HCHO adsorbed on Ru(0001) precovered with 3.1 Me-amd per nm², 1.59 nm² cell, Me-amd: N,N'-dimethylacetamidinate; rev-vdW-DF2; nearest-neighbour C_ads–Ru_surf distance: 2.25 Å; nearest-neighbour O_ads–Ru_surf distance: 2.07 Å; r(C–H) within the adsorbate: 1.14 Å; r(C–O) within the adsorbate: 1.33 Å